{"compound": "F_O defect in a-Ga-Zn-O (Ga/Zn = 1/2)", "system": "O site originally coordinated by two Ga at 1.86 and 1.88 Å and one Zn at 1.96 Å", "method": "HISS", "remark": "a learned potential made the glass; not checked against measurements; one site in one model", "energy of the oxygen vacancy filling reaction with half a molecule of F2 (defect charge 0 unfilled and +1 filled, Fermi level at the conduction band minimum, negative if favoured) [eV]": -4.26, "energy of the oxygen vacancy filling reaction with half a molecule of F2 (defect charge +2 unfilled and +1 filled, Fermi level at the conduction band minimum, negative if favoured) [eV]": -6.00}